Ta3W2Ru (P4/mmm, no. 123) by r²SCAN+rVV10 => calculated energy band gap 0.0 eV
BaInGeH (P3m1) by HISS => calculated energy band gap 1.0 eV
CuAu-ordered copper aluminum selenide, uniaxial [110] strain of +1.6% by OFR2 => calculated energy band gap 1.2 eV [lab value: unstrained CuAlSe2 (I-42d): band gap 2.7 eV]
Ca3S2BrCl (Cm) by r²SCAN => calculated energy band gap 3.6 eV
ZrPt2Se6 (P-3m1, no. 164), 8 GPa by r²SCAN+D3(BJ) => calculated energy band gap 0.0 eV
Cs2LiYI6 (Fm-3m) by DSH => calculated energy band gap 5.3 eV
Ba2LaNbO6 (R-3), -0.8% biaxial strain in the (0001) plane by r²SCAN+rVV10 => calculated energy band gap 3.7 eV
Hf2PdIr (Fm-3m, no. 225) by LDA => calculated energy band gap 0.0 eV
PbHg3S2Te2 (R3m) by HSE => calculated energy band gap 0.0 eV
HfTa2W3 (P-3m1, no. 164) by rev-vdW-DF2 => calculated energy band gap 0.0 eV
NbTe2Br2 (P-1, no. 2), ε_biax = +1.5% in the (001) plane by HSE06+D3(BJ) => calculated energy band gap 1.1 eV
Au3Cu5 (Cmmm), +2.4% biaxial strain in the (001) plane by r²SCAN+SOC => calculated energy band gap 0.0 eV
Fe2PdPt (I-4m2) by r²SCAN => calculated energy band gap 0.0 eV
GeSeH2 (Cm) by HSE => calculated energy band gap 2.8 eV
PtRuAl2 (Fm-3m) by rVV10 => calculated energy band gap 0.0 eV
CaAuAl6 (P4/mmm, no. 123) by HSE => calculated energy band gap 0.0 eV
SrCa3Ge4 (Cm, no. 8), uniaxial [100] strain of +2% by HSE => calculated energy band gap 0.0 eV
Hf2TiS5Se (Cm), +1.5% uniaxial strain along [100] by RS-DDH => calculated energy band gap 1.1 eV
CuAl4 (I4/mmm, no. 139) by WC => calculated energy band gap 0.0 eV
Ag2CdGeSe2Te2 (C2, no. 5) by HSE => calculated energy band gap 0.7 eV
GaAlN2 (C2/m), on the lattice of ScAlN2 by GGA-PBEsol => calculated energy band gap 1.9 eV
ZrPtSSe3 (P3m1, no. 156), ε_biax = +0.75% in the (0001) plane by rVV10 => calculated energy band gap 0.0 eV
AuInSn (Ima2, no. 46) by GGA-PBEsol => calculated energy band gap 0.0 eV
Ba2LaRuO6 (R-3, no. 148), ε_biax = -0.75% in the (0001) plane by GW (G₀W₀@r²SCAN) (remark: not the ground state) => calculated energy band gap 1.9 eV
MgCd3S2Se2 (Fmm2) by HSE => calculated energy band gap 2.2 eV
Rh (elemental rhodium) (I4/mmm, no. 139) by HSE => calculated energy band gap 0.0 eV [lab value: Rh (phase not stated): band gap 0 eV (a metal, no gap)]
CaIn2As2 (R-3m, no. 166) by HSE => calculated energy band gap 0.4 eV
Au3InSnBi (R3, no. 146), shear strain of +3.6% between the [11-20] and [1-100] directions by HISS+SOC => calculated energy band gap 0.0 eV
YZr4O9 (P1, no. 1), 10 GPa by HSE => calculated energy band gap 0.0 eV
AlInSi2O7 (C2, no. 5) by SG4 => calculated energy band gap 3.5 eV
BeTe (beryllium telluride) (R-3m, no. 166) by r²SCANh => calculated energy band gap 2.7 eV [lab value: BeTe (zinc blende, F-43m): band gap 2.8 eV (300 K, indirect, optical reflection)]
RbHgInBr6 (P312, no. 149), same cell size and shape as CsHgInBr6 by TASK (remark: doubtful: a control may not isolate what it is meant to, or may not be quite as described) => calculated energy band gap 3.3 eV